[r²SCAN] F grain-boundary diffusion in bcc W, Σ9 (114)/[1-10] symmetric tilt boundary (remark: this method missed its lab check): relative energy of substitutional F, referenced to the most stable F state there = 1.04 eV, energy of the F interstitial relative to the lowest-energy F configuration there = 0.00 eV